Relaxed structures from a DFT study of the P vacancy at the In core of the Lomer edge dislocation in InP (F-43m)

They can include metastable forms and reference structures, such as a clean host or a free molecule. Learned potentials proposed many of the starting structures, and made any amorphous part.

The defect in the dipole's cell (In280P279, charge -1), relaxed in r2SCAN:
559
Lattice="20.6708 -20.9767 -2.0937 20.6722 20.9767 2.0832 0 0 16.707" pbc="T T T"
In 20.717 -18.771 -0.011
P 22.893 -17.292 -0.014
P 18.746 -17.206 -0.007
In 21.272 -12.78 -0.008
In 25.415 -12.843 -0.013
In 17.207 -12.64 -0.006
In 13.135 -12.444 -0.004
P 27.566 -11.377 -0.01
P 23.366 -11.284 -0.008
P 19.288 -11.202 -0.006
P 11.025 -11.09 -0.003
P 15.23 -11.084 -0.004
In 8.898 -6.902 -0.003
In 13.08 -6.905 -0.004
In 17.181 -6.817 -0.005
In 21.205 -6.746 -0.006
In 25.364 -6.748 -0.007
In 29.587 -6.67 -0.008
In 33.794 -6.665 -0.008
P 10.992 -5.537 -0.003
P 6.935 -5.358 -0.002
P 15.091 -5.409 -0.004
P 19.124 -5.223 -0.005
P 23.24 -5.231 -0.006
P 27.418 -5.185 -0.007
P 35.958 -5.182 -0.009
P 31.688 -5.076 -0.008
In 12.901 -1.449 -0.003
In 5.652 -1.015 -0.001
In 1.565 -0.79 -0.001
In 16.397 -0.816 -0.004
In 20.506 -0.769 -0.005
In 24.701 -0.737 -0.006
In 28.968 -0.651 -0.008
In 34.429 -0.651 -0.009
In 38.697 -0.737 -0.011
In 8.435 -0.625 -0.004
P 9.047 -2.356 1.941
In 8.704 1.8 1.917
In 10.893 -4.045 2
P 6.571 3.448 2.026
P 20.221 -20.208 2.081
In 23.141 -15.808 2.068
In 19.014 -15.74 2.081
P 25.325 -14.378 2.057
P 21.13 -14.259 2.078
P 17.124 -14.075 2.083
In 19.294 -9.752 2.08
In 23.373 -9.777 2.079
In 27.555 -9.824 2.077
In 11.014 -9.681 2.08
In 15.209 -9.68 2.085
P 8.917 -8.31 2.084
P 13.111 -8.303 2.085
P 25.458 -8.271 2.08
P 17.266 -8.243 2.081
P 21.32 -8.228 2.081
P 29.619 -8.226 2.08
In 14.976 -4.008 2.094
In 7.072 -3.909 2.087
In 18.897 -3.763 2.086
In 23.021 -3.745 2.084
In 27.269 -3.669 2.082
In 36.108 -3.665 2.079
In 31.691 -3.521 2.081
P 5.125 -2.347 2.137
P 16.778 -2.268 2.087
P 20.881 -2.222 2.086
P 25.048 -2.21 2.083
P 38.321 -2.208 2.078
P 29.363 -2.117 2.081
P 34.015 -2.113 2.08
In 4.25 2.134 2.066
In 13.558 2.071 2.124
In 17.86 2.199 2.096
In 22.032 2.217 2.085
In 26.109 2.255 2.083
In 37.3 2.254 2.078
In 29.926 2.757 2.082
In 33.48 2.756 2.079
P 11.14 3.246 2.095
P 15.627 3.623 2.084
P 19.883 3.726 2.086
P 23.998 3.777 2.083
P 27.82 4.074 2.082
P 35.587 4.074 2.079
P 31.703 4.473 2.08
In 8.96 7.977 2.077
In 13.123 8.021 2.092
In 17.329 8.174 2.087
In 21.464 8.214 2.084
In 25.516 8.337 2.083
In 29.589 8.532 2.081
P 11.028 9.591 2.086
P 15.179 9.633 2.088
P 19.374 9.714 2.085
P 23.445 9.786 2.083
P 27.492 9.886 2.082
In 17.345 14.238 2.085
In 21.492 14.218 2.083
In 25.541 14.189 2.082
P 19.462 15.743 2.084
P 23.554 15.726 2.083
P 12.911 -2.582 2.182
In 25.414 -12.852 4.149
In 13.044 -6.859 4.147
P 10.976 -5.451 4.117
P 6.944 -5.392 4.146
P 7.868 0.627 4.139
In 6.699 4.999 4.112
In 20.699 -18.765 4.17
P 22.857 -17.265 4.168
P 18.732 -17.198 4.173
In 21.269 -12.78 4.166
In 17.207 -12.639 4.171
In 13.132 -12.441 4.171
P 27.558 -11.377 4.164
P 23.367 -11.29 4.162
P 19.286 -11.201 4.168
P 11.025 -11.083 4.171
P 15.229 -11.085 4.173
In 8.942 -6.894 4.169
In 17.182 -6.823 4.17
In 21.207 -6.751 4.172
In 25.365 -6.751 4.17
In 29.586 -6.671 4.169
In 33.793 -6.665 4.17
P 15.097 -5.418 4.178
P 19.127 -5.229 4.173
P 23.241 -5.234 4.171
P 27.418 -5.186 4.17
P 35.958 -5.181 4.168
P 31.688 -5.077 4.169
In 9.566 -1.214 4.175
In 12.311 -1.114 4.238
In 5.678 -0.874 4.175
In 1.552 -0.775 4.171
In 16.322 -0.831 4.185
In 20.487 -0.763 4.175
In 24.696 -0.736 4.172
In 28.966 -0.651 4.17
In 34.427 -0.651 4.168
In 38.693 -0.735 4.165
P 14.12 0.631 4.179
P 3.73 0.731 4.175
P 18.3 0.74 4.175
P 22.494 0.77 4.173
P 26.701 0.835 4.171
P 36.689 0.839 4.167
P 30.581 1.376 4.17
P 32.815 1.377 4.168
In 11.069 4.816 4.179
In 15.41 5.113 4.177
In 19.61 5.201 4.175
In 23.722 5.242 4.171
In 27.706 5.508 4.171
In 35.698 5.508 4.167
In 31.702 5.826 4.169
P 8.936 6.407 4.164
P 13.156 6.46 4.183
P 17.454 6.667 4.175
P 21.618 6.738 4.172
P 25.61 6.902 4.171
P 29.598 7.14 4.17
P 33.805 7.141 4.168
In 11.023 11.153 4.174
In 15.169 11.178 4.178
In 19.345 11.212 4.174
In 23.428 11.238 4.169
In 27.496 11.29 4.171
P 17.262 12.719 4.175
P 21.392 12.746 4.175
P 25.454 12.744 4.16
P 13.092 12.756 4.175
In 23.743 17.144 4.206
In 19.674 17.232 4.172
P 21.802 18.741 4.174
P 13.106 -8.277 6.239
In 8.487 1.983 6.242
In 25.539 14.171 6.244
P 20.224 -20.208 6.26
In 23.12 -15.795 6.259
In 19.003 -15.734 6.262
P 25.281 -14.332 6.258
P 21.113 -14.247 6.26
P 17.114 -14.067 6.264
In 19.295 -9.754 6.259
In 23.379 -9.791 6.259
In 27.551 -9.829 6.257
In 11.025 -9.675 6.258
In 15.199 -9.665 6.251
P 8.928 -8.303 6.255
P 25.457 -8.275 6.258
P 17.268 -8.243 6.26
P 21.326 -8.236 6.258
P 29.616 -8.23 6.257
In 11.009 -4.11 6.256
In 7.044 -4.018 6.265
In 14.972 -3.989 6.265
In 18.904 -3.763 6.262
In 23.025 -3.745 6.26
In 27.271 -3.669 6.259
In 36.115 -3.665 6.256
In 31.694 -3.521 6.257
P 9.053 -2.577 6.266
P 12.957 -2.556 6.253
P 5.23 -2.294 6.273
P 16.796 -2.272 6.264
P 20.888 -2.222 6.26
P 25.051 -2.21 6.26
P 38.331 -2.207 6.255
P 29.364 -2.117 6.258
P 34.019 -2.114 6.257
In 13.539 2.029 6.27
In 4.204 2.168 6.26
In 17.841 2.191 6.263
In 22.022 2.218 6.261
In 26.104 2.256 6.259
In 37.292 2.256 6.256
In 29.922 2.757 6.258
In 33.475 2.758 6.257
P 11.03 3.2 6.256
P 6.454 3.594 6.259
P 15.596 3.614 6.262
P 19.867 3.722 6.261
P 23.991 3.777 6.26
P 27.816 4.075 6.26
P 35.58 4.077 6.257
P 31.698 4.474 6.258
In 8.947 7.978 6.253
In 13.114 8.015 6.269
In 17.324 8.173 6.263
In 21.462 8.214 6.26
In 25.516 8.336 6.26
In 29.591 8.534 6.257
P 11.021 9.587 6.261
P 15.171 9.629 6.267
P 19.371 9.712 6.262
P 23.444 9.785 6.256
P 27.492 9.886 6.258
In 17.346 14.241 6.262
In 21.482 14.208 6.274
P 19.464 15.746 6.262
P 23.55 15.704 6.293
P 22.857 -17.265 8.349
P 18.733 -17.2 8.349
In 17.196 -12.625 8.35
In 13.086 -6.899 8.35
In 17.185 -6.818 8.349
In 21.211 -6.752 8.346
In 25.367 -6.751 8.347
In 29.587 -6.671 8.345
In 33.796 -6.664 8.344
P 15.105 -5.415 8.35
P 19.134 -5.23 8.348
P 23.244 -5.234 8.347
P 27.419 -5.186 8.346
P 35.962 -5.181 8.344
P 31.689 -5.077 8.345
In 9.638 -1.212 8.35
In 16.32 -0.83 8.349
In 20.484 -0.764 8.348
In 24.695 -0.736 8.348
In 28.965 -0.651 8.346
In 34.427 -0.651 8.345
In 38.695 -0.735 8.343
P 14.107 0.621 8.35
P 18.299 0.742 8.348
P 22.491 0.77 8.348
P 26.7 0.836 8.347
P 36.69 0.838 8.344
P 30.58 1.376 8.347
P 32.813 1.376 8.344
In 15.395 5.109 8.349
In 19.602 5.199 8.349
In 23.719 5.243 8.348
In 27.706 5.511 8.348
In 35.692 5.512 8.344
In 31.699 5.828 8.346
P 13.128 6.438 8.35
P 17.443 6.661 8.348
P 21.613 6.737 8.348
P 25.608 6.903 8.349
P 29.597 7.144 8.347
P 33.8 7.146 8.346
In 23.432 11.234 8.343
In 27.505 11.296 8.344
P 25.457 12.739 8.334
In 19.689 17.236 8.348
P 21.821 18.753 8.349
In 20.7 -18.765 8.351
In 25.413 -12.852 8.368
In 21.266 -12.779 8.353
In 13.133 -12.436 8.35
P 27.558 -11.377 8.351
P 23.365 -11.29 8.356
P 19.284 -11.199 8.35
P 11.028 -11.074 8.351
P 15.22 -11.062 8.35
In 8.95 -6.906 8.351
P 11.018 -5.516 8.35
P 6.926 -5.437 8.351
In 12.379 -1.213 8.351
In 5.708 -0.857 8.353
In 1.558 -0.769 8.354
P 7.916 0.614 8.352
P 3.743 0.731 8.353
In 11.027 4.788 8.35
In 6.655 5.085 8.352
P 8.923 6.421 8.351
In 11.019 11.151 8.351
In 15.17 11.181 8.35
In 19.342 11.208 8.353
P 17.263 12.721 8.35
P 21.392 12.737 8.36
P 13.09 12.754 8.351
In 23.796 17.201 8.353
P 20.222 -20.209 10.438
In 23.141 -15.808 10.449
In 19.012 -15.736 10.438
P 21.13 -14.258 10.441
P 17.121 -14.07 10.434
In 19.293 -9.751 10.439
In 23.373 -9.777 10.439
In 27.555 -9.824 10.438
In 11.024 -9.675 10.443
In 15.198 -9.664 10.448
P 8.928 -8.303 10.447
P 25.458 -8.272 10.436
P 17.266 -8.242 10.439
P 21.32 -8.228 10.438
P 29.619 -8.226 10.434
In 11.009 -4.11 10.445
In 7.043 -4.018 10.437
In 14.972 -3.988 10.434
In 18.904 -3.763 10.434
In 23.024 -3.745 10.434
In 27.27 -3.669 10.434
In 36.115 -3.664 10.432
In 31.694 -3.52 10.433
P 9.053 -2.578 10.434
P 12.957 -2.555 10.449
P 5.23 -2.294 10.432
P 16.795 -2.272 10.434
P 20.887 -2.221 10.435
P 25.05 -2.21 10.435
P 38.332 -2.208 10.432
P 29.364 -2.116 10.434
P 34.019 -2.115 10.433
In 13.538 2.029 10.43
In 4.205 2.168 10.446
In 17.841 2.191 10.434
In 22.022 2.217 10.436
In 26.104 2.256 10.435
In 37.292 2.256 10.433
In 29.922 2.757 10.435
In 33.475 2.757 10.432
P 11.03 3.2 10.444
P 6.454 3.595 10.446
P 15.596 3.615 10.436
P 19.867 3.722 10.437
P 23.991 3.777 10.436
P 27.816 4.075 10.435
P 35.58 4.077 10.432
P 31.698 4.474 10.434
In 8.947 7.978 10.448
In 13.114 8.015 10.431
In 17.322 8.169 10.436
In 21.467 8.216 10.435
In 25.521 8.341 10.436
In 29.595 8.54 10.434
P 11.021 9.587 10.44
P 15.172 9.629 10.434
P 19.369 9.705 10.436
P 23.449 9.789 10.435
P 27.497 9.894 10.435
In 25.52 14.143 10.435
In 17.351 14.241 10.438
In 21.5 14.229 10.436
P 19.47 15.75 10.437
P 23.575 15.735 10.436
P 25.325 -14.378 10.459
P 13.105 -8.276 10.461
In 8.486 1.982 10.463
In 20.718 -18.77 12.529
P 22.895 -17.292 12.531
P 18.747 -17.204 12.525
In 21.271 -12.779 12.527
In 25.414 -12.843 12.529
In 17.208 -12.639 12.525
In 13.133 -12.442 12.528
P 27.565 -11.378 12.525
P 23.366 -11.284 12.526
P 19.288 -11.2 12.527
P 11.026 -11.083 12.53
P 15.23 -11.085 12.526
In 8.941 -6.894 12.533
In 17.181 -6.822 12.528
In 21.205 -6.746 12.525
In 25.365 -6.748 12.524
In 29.588 -6.67 12.522
In 33.795 -6.665 12.521
P 15.096 -5.418 12.521
P 19.125 -5.227 12.525
P 23.241 -5.232 12.524
P 27.419 -5.185 12.523
P 35.959 -5.181 12.52
P 31.689 -5.076 12.522
In 9.565 -1.213 12.524
In 12.31 -1.113 12.464
In 5.678 -0.874 12.53
In 1.553 -0.776 12.535
In 16.321 -0.831 12.513
In 20.486 -0.763 12.521
In 24.696 -0.737 12.523
In 28.965 -0.651 12.522
In 34.428 -0.651 12.522
In 38.693 -0.735 12.521
P 14.119 0.632 12.52
P 3.73 0.731 12.531
P 18.3 0.74 12.522
P 22.494 0.769 12.524
P 26.701 0.835 12.523
P 36.69 0.839 12.521
P 30.58 1.376 12.524
P 32.814 1.376 12.52
In 11.07 4.817 12.519
In 15.41 5.113 12.522
In 19.612 5.202 12.523
In 23.724 5.243 12.523
In 27.709 5.511 12.523
In 35.697 5.511 12.52
In 31.703 5.828 12.521
P 8.937 6.406 12.538
P 13.157 6.461 12.517
P 17.454 6.665 12.525
P 21.621 6.74 12.524
P 25.612 6.904 12.523
P 29.6 7.144 12.521
P 33.805 7.145 12.52
In 11.023 11.153 12.527
In 15.17 11.178 12.523
In 19.343 11.208 12.52
In 23.431 11.233 12.529
In 27.505 11.296 12.526
P 17.263 12.719 12.524
P 21.392 12.737 12.513
P 25.456 12.739 12.536
P 13.093 12.756 12.526
In 19.689 17.235 12.527
In 23.796 17.201 12.519
P 21.821 18.753 12.525
In 13.043 -6.858 12.554
P 10.975 -5.45 12.585
P 6.943 -5.392 12.555
P 7.867 0.629 12.567
In 6.7 4.998 12.595
P 12.91 -2.583 14.52
P 20.232 -20.219 14.612
In 23.142 -15.807 14.612
In 19.015 -15.739 14.613
P 25.316 -14.361 14.612
P 21.131 -14.258 14.613
P 17.124 -14.075 14.613
In 19.295 -9.752 14.615
In 23.375 -9.777 14.613
In 27.556 -9.824 14.611
In 11.014 -9.681 14.621
In 15.209 -9.68 14.613
P 8.917 -8.31 14.618
P 13.111 -8.303 14.615
P 25.459 -8.27 14.612
P 17.266 -8.243 14.617
P 21.321 -8.227 14.613
P 29.621 -8.226 14.611
In 14.975 -4.008 14.605
In 7.069 -3.911 14.615
In 18.895 -3.762 14.611
In 23.021 -3.744 14.611
In 27.269 -3.669 14.611
In 36.108 -3.666 14.609
In 31.692 -3.52 14.61
P 5.124 -2.346 14.568
P 16.777 -2.267 14.611
P 20.881 -2.221 14.61
P 25.048 -2.21 14.612
P 38.321 -2.208 14.608
P 29.362 -2.116 14.61
P 34.015 -2.114 14.61
In 4.252 2.134 14.64
In 13.559 2.072 14.576
In 17.861 2.2 14.601
In 22.033 2.218 14.611
In 26.11 2.256 14.612
In 37.301 2.256 14.608
In 29.927 2.758 14.612
In 33.48 2.757 14.607
P 11.145 3.251 14.604
P 15.629 3.623 14.615
P 19.884 3.727 14.612
P 23.999 3.779 14.612
P 27.821 4.076 14.611
P 35.587 4.075 14.607
P 31.704 4.474 14.609
In 8.96 7.977 14.625
In 13.122 8.021 14.609
In 17.33 8.174 14.613
In 21.465 8.214 14.614
In 25.518 8.336 14.612
In 29.592 8.534 14.612
P 11.028 9.591 14.615
P 15.179 9.633 14.612
P 19.375 9.713 14.612
P 23.446 9.785 14.617
P 27.493 9.886 14.611
In 17.346 14.239 14.613
In 21.482 14.207 14.599
In 25.538 14.17 14.625
P 19.464 15.744 14.612
P 23.55 15.704 14.579
In 10.89 -4.044 14.701
P 6.576 3.444 14.678
P 9.042 -2.356 14.757
In 8.714 1.796 14.79
P 3.765 0.674 16.706
P 14.135 0.691 16.703
P 18.337 0.768 16.702
P 22.503 0.773 16.702
P 26.705 0.836 16.7
P 36.693 0.839 16.697
P 30.584 1.376 16.7
P 32.817 1.378 16.697
In 11.107 4.821 16.704
In 6.682 5.024 16.704
In 15.42 5.118 16.703
In 19.614 5.2 16.703
In 23.725 5.242 16.701
In 27.708 5.509 16.7
In 35.699 5.508 16.697
In 31.703 5.826 16.699
P 8.948 6.402 16.704
P 13.174 6.474 16.704
P 17.462 6.671 16.703
P 21.621 6.739 16.702
P 25.612 6.902 16.701
P 29.6 7.14 16.699
P 33.806 7.141 16.698
In 11.026 11.154 16.704
In 15.171 11.178 16.704
In 19.346 11.212 16.702
In 23.429 11.238 16.704
In 27.496 11.29 16.699
P 17.262 12.719 16.702
P 21.393 12.746 16.699
P 25.454 12.744 16.71
P 13.094 12.757 16.704
In 23.743 17.144 16.666
In 19.673 17.231 16.702
P 21.802 18.74 16.699
